{"compound": "orthorhombic AlZn2Ag4", "space_group": "Cmmm, orthorhombic", "system": "silicon atom occupying an aluminum lattice site, sublattice concentration 1/4", "method": "r2SCAN meta-GGA", "remark": "doubtful", "density of states N(E) averaged over approximately EF ± 0.4 eV [states/eV per atom]": 0.251}
{"compound": "orthorhombic AgLa6Mg5", "space_group": "Cmmm, orthorhombic", "system": "neutral lanthanum vacancy (14-fold site), supercell of 36 atoms", "method": "r2SCAN meta-GGA", "density of states N(E) averaged over approximately EF ± 0.4 eV [states/eV per atom]": 1.011}
{"compound": "monoclinic Al2Ba3GeSi", "space_group": "C2/c, monoclinic", "method": "r2SCAN meta-GGA", "volume [Å^3/atom]": 31.8}
{"compound": "orthorhombic HfSr2S4", "space_group": "Pbam, orthorhombic", "system": "fluorine atom occupying a sulfur lattice site (next to 2 Hf), sublattice concentration 1/16", "method": "r²SCAN+D3(BJ)-ATM", "remark": "doubtful", "net μ_spin per cell [μ_B]": 0.333, "maximum local spin moment [μ_B]": 0.055}
{"compound": "Ga3P2As", "space_group": "P3m1", "system": "neutral Ga interstitial, 48-atom cell, from the pure elements", "method": "AM05", "remark": "doubtful: it includes the strain energy of another functional's geometry", "E_form [eV]": 2.46}
{"compound": "cubic SnAlTi6C2", "space_group": "Fm-3m, cubic", "method": "r2SCAN meta-GGA", "density of states N(E) averaged over approximately EF ± 0.4 eV [states/eV per atom]": 0.849, "G_Hill [GPa]": 76.23, "aggregate Young's modulus Y (VRH) [GPa]": 197.6, "formation energy referenced to the Pm-3m phases of Ti3AlC and Ti3SnC [meV atom⁻¹]": -5.441, "Poisson's ratio (Hill)": 0.296, "longitudinal wave velocity of the polycrystalline aggregate [km s⁻¹]": 7.160}
{"compound": "orthorhombic FeTi3N", "space_group": "Cmcm, orthorhombic", "system": "phosphorus atom occupying a nitrogen lattice site, sublattice concentration 1/6", "method": "SOGGA", "remark": "doubtful: it includes the strain energy of another functional's geometry", "ΔE_sub [eV]": 3.09}
{"compound": "tetragonal HgCd4Se5(100) slab", "space_group": "I-4m2, tetragonal", "system": "slab thickness = 8.6 Å", "method": "mBEEF", "electron affinity [eV]": 4.51}